Calculated properties

- Ru(0001), with a quarter layer of O in hcp hollows (2×2), Si atom (bonded to 3 H and N; Si-N 1.74 Å; one of 2 alike) of intact adsorbed trisilylamine, coverage 0.99 per nm²: r2SCAN ΔSCF on r2SCAN+rVV10 geometries (remark: not checked against measurements; at best metastable, as a reacted form is lower) Si 2p3/2 XPS chemical shift vs. Si bonded to 3 H and N in the free SiH$_{3}$(NSi$_{2}$H$_{6}$) molecule, corrected by adding the work function of the surface without the adsorbate -0.82 eV, initial-state part of the Si 2p3/2 shift (relative to Si bonded to 3 H and N in gaseous SiH3(NSi2H6), after adding the adsorbate-free surface's work function) 1.70 eV, final-state (screening) part of the Si 2p3/2 shift (relative to Si bonded to 3 H and N in gaseous SiH3(NSi2H6), after adding the adsorbate-free surface's work function) -2.52 eV
- monoclinic HfO$_{2}$, Rh interstitial (Rh$_{\mathrm{i}}$), net magnetization 0 μB (q = +3), 1 μB (q = +2): r2SCAN (remark: a lower electronic state was found; such barriers missed their lab check, and real ones can be far lower) Marcus electron-capture barrier, q = +3 0.76 eV
- amorphous In-Zn mixed oxide with a molar In-to-Zn ratio of 1:5, In atom (with a share of the trapped electrons; neighbours O at 2.19, 2.20, 2.23 and 2.28 Å; nearest metal Zn at 2.91 Å; 1.93 Å from the defect) at an O vacancy (charge 0; the missing O was bonded to 3 In; nearest metals In at 1.8 Å, In at 1.9 Å, In at 2.3 Å, Zn at 3.1 Å and Zn at 3.2 Å): HSE06 on r2SCAN geometries (remark: such values missed their lab check, which had only other elements; a learned potential made the glass) ¹¹⁵In C_Q 314 MHz, EFG asymmetry parameter η 0.16
- zinc-blende SiGe (F-43m), vacancy of Si, an ordered alloy, net spin 1 μB at charge +1 and 0 μB at charge 0: HSE06 (remark: the spin is unsure; a lower electronic state was found; from an extrapolated curve; such barriers missed their lab check, and real ones can be far lower) classical electron-capture energy barrier from the crossing of the configuration-coordinate curves, initial charge +1 1.16 eV, Marcus electron-capture barrier, q = +1 0.72 eV, hole capture barrier from Marcus theory (initial charge state 0) 0.02 eV
- hydroxylated α-Al2O3(0001), with 15.3 bridging OH per nm², band of the umbrella of CH3 bonded to N (2 modes per cell) at the reacting site after the step O-H* + SiMe2(NMe2)2 → O-SiMe2(NMe2)* + HNMe2, 1.4 nm² cell: r2SCAN+rVV10 (remark: not checked against measurements; the product may have lower forms) out-of-plane IR intensity per cell 0.4 km/mol
- a-HfO$_{2}$ with Ru(0001) top and bottom electrodes, O atom (bonded to 2 Hf at 2.00 to 2.03 Å and 1 Ru at 2.32 Å; 2.4 Å into the amorphous HfO2 from the electrode's outer plane) in a stack: PBEsol ΔSCF on r2SCAN geometries (remark: atoms' shifts narrowly missed their lab check; one small model of the interface; the stack has a lower, rebuilt form; the oxide's binding energies are probably too high) binding energy of the oxygen 1s core level from the Fermi energy, calibrated using one experimental line 530.29 eV
- AuCu$_{3}$ (No. 221), CTB on (111), in-plane biaxial strain of +2% (positive = tensile): r2SCAN (remark: rough) expansion normal to the fault plane 0.00 Å
- gas-phase dissociative ionization e⁻ + Ni(CO)3(CNMe) → Ni(CO)3 + CNMe⁺ + 2 e⁻, CNMe: methyl isocyanide: PBE0-D3(BJ)//ωB97X-D3(BJ) (remark: not checked against measurements) thermochemical threshold E$_{th}$(0 K) 12.45 eV
- ZnGaInO$_{4}$ (No. 10), Si-F pair (Si$_{\mathrm{Ga}}$–F$_{\mathrm{i}}$), Ga and Zn ordered in rows, charge +1, spin 1/2, about C1 symmetry, nucleus: F with 1 Ga at 1.84 Å and 1 Zn at 1.95 Å, part of the defect, 2.29 Å from the atom with the most spin: PBEsol on HSE06 geometries (remark: a lower, rearranged state exists; in a test radical the isotropic part was over 25% off the all-electron value) Fermi contact hyperfine constant for ¹⁹F 93.5 MHz, ¹⁹F dipolar hyperfine coupling T (A∥ = A$_{iso}$ + 2T) 86.3 MHz
- Si–N bond-breaking reaction of water, assisted by H$_{3}$PO$_{4}$, with the Si(OH)-NH corner unit of a silicon nitride model cage (Si$_{4}$(NH)$_{6}$, remaining corners bearing H) in aqueous medium, 1 M etchant, 3 more waters treated explicitly, associative channel: ωB97M-V/SMD//B3LYP-D4 (remark: this method missed its lab check; the change with temperature is unreliable; ωB97M-V's Si-N barriers are far below those from measured etch rates) free energy of activation ΔG$_{act}$ (80 °C, max. rise from reactants or any prior minimum) 53.1 kJ mol⁻¹, common logarithm of the transition-state theory (TST) rate per bond per second in 1 molar etchant at 80 °C 5.0, free energy of activation ΔG$_{act}$ (160 °C, max. rise from reactants or any prior minimum) 54.3 kJ mol⁻¹, common logarithm of the transition-state theory (TST) rate per bond per second in 1 molar etchant at 160 °C 6.4
- gas-phase dissociative electron attachment e⁻ + AsHMe2 → AsHMe + CH3⁻: PBE0-D3(BJ)//ωB97X-D3(BJ) (remark: not checked against measurements) thermochemical threshold E$_{th}$(0 K) 2.73 eV
- tetragonal (P42/nmc) HfO2 with Ce on 6.25% of the cation sites, clamped to the polar phase's (001) plane at 0% biaxial strain, in its own lowest orientation, one quasi-random Hf30Ce2O64 cell: LDA (remark: not checked against measurements) tr(ε$_{∞}$)/3 5.38
- the gas-phase reaction CH3C(CH2)NC(CH3)NCCH2 → CH3C(CH2)NCCH2 + CH2CNH: ωB97M(2)//PBE0-D3(BJ) (remark: not checked against measurements) enthalpy change for the reaction at 298 K 125.7 kJ mol⁻¹
- Al$_{2}$O$_{3}$ on arsenic-terminated (001) In$_{0.5}$Ga$_{0.5}$As, O atom (bonded to 2 Al at 1.71 to 1.76 Å with an angle of 150°; 2.1 Å into the amorphous Al2O3 from the interface) in a stack: HSE06 ΔSCF (remark: atoms' shifts narrowly missed their lab check; one small model of the interface; the alloy is an ordered stand-in) O 1s CLS vs. mean BE inside a-Al$_{2}$O$_{3}$ -1.76 eV
- amorphous-phase Si$_{3}$N$_{4}$, one Ne atom, TS geometry at one supercell's bottleneck, ringed by 6 Si and 6 N atoms and centred 1.69 Å from the nearest atom of the empty host, with a closest Ne–N contact of 2.15 Å: r2SCAN+rVV10 (remark: a learned potential made the glass; bonds of the glass change; the top is approximate, as no saddle converged) Bader atomic charge Q(Ne) -0.09 e, largest shift in position of a host atom 0.82 Å, ΔE$_{strain}$ of the amorphous host 2.01 eV
- diffusion of the interstitial Cu along the Σ13 (510)[001] symmetric tilt grain boundary in rock-salt TiN: RPBE (remark: not checked against measurements) segregation energy relative to the same defect in bulk TiN (negative = favourable) -6.86 eV
- gas-phase reaction C6H5NH2 + cyclo[OSiH2OSiH2OSiH2OSiH2] → C6H5NHSiH2OSiH2OSiH2OSiH2OH, second reactant: a molecular model of a siloxane ring of four Si; surface modeled: silica: PW6B95-D3(BJ)//ωB97X-D3(BJ) (remark: not checked against measurements) enthalpy barrier at 298 K with respect to the free reactants on the singlet potential energy surface 122.0 kJ mol⁻¹
- interstitial oxygen near the interface between amorphous SiO$_{2}$ and the underlying amorphous InGaZnO$_{4}$, 1.7 Å into the amorphous InGaZnO4 from interface 2, bonded to 1 O at charge +2, bonded to 1 Ga + 1 In + 1 Zn at charge -2: HSE06 (remark: one site in one model; this method missed its lab check; includes rebonding) Franck–Condon (vertical) transition level from charge +1 to 0, above E$_{v}$ of a-InGaZnO$_{4}$ 2.94 eV, ionic relaxation energy in charge state 0 after a vertical transition from charge state +1 1.91 eV, Franck–Condon (vertical) transition level from charge 0 to +1, above E$_{v}$ of a-InGaZnO$_{4}$ 0.08 eV, ionic relaxation energy in charge state +1 after a vertical transition from charge state 0 0.95 eV, configuration coordinate displacement ΔQ for the +1/0 transition 6.0 amu^½ Å
- O vacancy with 2 La in place of 2 Hf beside it near the interface of monoclinic HfO2(001) on amorphous SiO2, defect depth 0.7 Å from interface 1, host m-HfO$_{2}$: HSE06 (remark: one site in one model; this method missed its lab check) a$_{iso}$ (139La, atom with the most spin, q = -3) 610.0 MHz
- H atom transfer from adsorbed CH$_{2}$NH to the Al-terminated Al$_{3}$Ta(110) surface, leaving CH$_{2}$N*: optB88-vdW//rev-vdW-DF2 (remark: the same calculation in rev-vdW-DF2 missed its lab check) activation energy (E$_{a}$) relative to the adsorbed reactant state 1.30 eV, transition-state energy relative to the gas-phase reactant -0.28 eV
- pristine Ag(111), ordered monolayer of the carboxylic acid C9H18O2 (R-COOH → RCOO* + ½ H2, R = octyl): rev-vdW-DF2 (remark: this kind of calculation missed its lab check) most stable coverage by energy per molecule (among 3.97, 4.63 and 5.56) 5.56 molecules/nm²
- gas-phase reaction Al(CH3)BrCl → Al(CH3)Br + Cl: ωB97M-V//PBE0-D3(BJ) (remark: not checked against measurements) enthalpy change for the reaction at 298 K 500.7 kJ mol⁻¹
- Cu$_{2}$O(100) slab with 5.6 bridge-bonded OH per nm² (native Cu oxide model), reaction C4H9S* + H2O → BuSH + OH* at a full inhibitor layer of butanethiol (bound by BuSH + OH* → C4H9S* + H2O; 5.6 per nm²), surface cell area 1.43 nm², p = 10 Pa: transition-state theory on optB88-vdW//r2SCAN+rVV10 (remark: r2SCAN+rVV10 missed its lab check on layers' densities and losses) k$_{B}$ T² d ln k/dT for the reaction from the adsorbed state at 250 °C 1.94 eV, log10(k/s⁻¹) from the adsorbed state at 250 °C -9.0, log10 of the reaction probability at 250 °C -21.7
- zinc-blende GaP (F-43m), Cr on Ga's site, with the pure elements as reservoirs: r2SCAN with HSE06 band edges (remark: not checked against measurements) defect formation energy E^f for a mid-gap Fermi level 1.40 eV, defect charge state q (E$_{F}$ at midgap) 0.00 e
- bare Pnma-NiSi(010) (shortest cell edge along b), Cl atom (bonded to Si of the surface) of reacted SiHCl3 (split into Cl2HSi (on Ni and Si) and Cl (on Si)), adsorbed at a surface density of 0.89 × 10¹⁴ per cm²: r2SCAN ΔSCF on r2SCAN+rVV10 geometries (remark: not checked against measurements; the thin slab distorts; the surface is metastable, as it has a lower form; other products may be lower) BE(Cl 2p3/2) + Φ(adsorbate-free surface) − BE(Cl 2p3/2, Cl bonded to Si in SiHCl$_{3}$ gas) -3.16 eV, initial-state contribution to the Cl 2p3/2 core-level shift relative to Cl bonded to Si in gas-phase SiHCl$_{3}$, with the work function of the adsorbate-free surface added -0.40 eV, screening term in ΔE$_{B}$(Cl 2p3/2) relative to Si-bound Cl in SiHCl$_{3}$(g), with the adsorbate-free work function φ added to the Fermi-referenced E$_{B}$ -2.76 eV
- O vacancy (V_O) in an MIM stack of amorphous SiO$_{2}$ with Pt(111) electrodes, within the amorphous SiO$_{2}$ layer, d = 8.5 Å from the electrode's outermost plane, interface 1, 2 Si neighbours, 9.9×10¹³ cm^-2: r2SCAN (remark: one site in one model; includes a wider rearrangement of the stack; not checked against measurements) E$_{f}$(E$_{F}$,electrode) relative to molecular O$_{2}$ 5.32 eV, scavenging energy for moving this site's O to an interstitial site inside the electrode (negative = favourable) 6.08 eV, energy change on moving this site's O atom to the closer interface (negative if energetically favorable) 3.63 eV
- gas-phase dissociative ionization e⁻ + Hf(OtBu)4 → Hf(OtBu)3⁺ + OtBu + 2 e⁻: PBE0-D3(BJ)//ωB97X-D3(BJ) (remark: not checked against measurements) thermochemical threshold E$_{th}$(0 K) 10.66 eV
- AlCl3 on a (2×2)-O overlayer at fcc hollows on Ir(111), θ_O = 1/4 ML, coverage 0.98 per nm², intact: rev-vdW-DF2 (remark: not checked against measurements) adsorption energy per half Al$_{2}$Cl$_{6}$ molecule consumed, free Al$_{2}$Cl$_{6}$ as reference -1.37 eV
- one chlorine atom on suspended defect-free monolayer 1H-WS$_{2}$: r2SCAN+rVV10 (remark: r2SCAN+rVV10 missed the one such barrier measured; the atom probably desorbs more easily than it passes) permeation barrier across the sheet relative to the landing site 8.59 eV
- gas-phase reaction Ge(OMe)4 + H2S → Ge(OMe)3(SH) + MeOH: PBE0-D3(BJ) transition-state imaginary wavenumber (magnitude) 835 cm⁻¹, interatomic distance between sulfur and hydrogen in the transition state, for the bond that breaks 1.606 Å, interatomic distance between germanium and oxygen in the transition state, for the bond that breaks 1.895 Å, forming O-H bond length in the transition state 1.223 Å, forming Ge-S bond length in the transition state 2.697 Å
- gaseous Ta(NtBu)Br2, name: dibromo(tert-butylimido)tantalum: binary-encounter-Bethe (BEB) theory on Hartree-Fock orbitals with an ωB97M-V threshold (remark: not checked against measurements; Hartree-Fock's electronic state may differ from DFT's) total EI cross section (10 eV) 0.229 Å², total EI cross section (12 eV) 0.827 Å², total EI cross section (15 eV) 3.68 Å², total EI cross section (20 eV) 9.46 Å², total EI cross section (30 eV) 17.1 Å², total EI cross section (50 eV) 23.0 Å²
- gaseous TaF5(OMe2)⁻, doublet, anion of: (dimethyl ether)pentafluorotantalum: ωB97X-D3(BJ) Hirshfeld partial charge on tantalum 0.55 e, lowest F Hirshfeld atomic charge -0.36 e, max. Hirshfeld charge on one F atom -0.30 e, Hirshfeld charge on the dimethyl ether ligand 0.10 e, Hirshfeld spin population on the Ta atom 0.80, lowest spin population on an individual fluorine atom from Hirshfeld analysis 0.00